Calculated properties

We ran hybrid DFT (HSE06) on interstitial O near the interface of SiO2 on the polar faces of 4H-SiC (4.9 Å into the 4H-SiC from interface 2, the C face, (000-1), of 4H-SiC against SiO2, bonded to 1 C + 2 Si at charge +2, bonded to 3 Si at charge -2) (remark: one site in one model; one charge is only metastable; this method missed its lab check) and found that its optical charge-transition level from charge +2 to +1, relative to the 4H-SiC VBM is 0.19 eV, its energy gained by relaxing the defect in charge state +1 from the geometry of charge state +2 is 0.46 eV and its configuration-coordinate difference ΔQ between the +2 and +1 charge states is 1.0 amu^½ Å.